Computed values

Calculations on trigonal Cd₂Hg₄STe₅ (P3m1) (under uniaxial strain of +1.5% in the [1-100] direction) with DFT-r2SCAN yield an energy relative to the unstrained cell of 0.702 meV/atom and a uniaxial stress, positive in tension of 0.501 GPa.

Calculations on tetragonal CaMg₅N₂Bi₂ (I4/mmm) with sX-LDA yield a calculated band gap of 0.44 eV.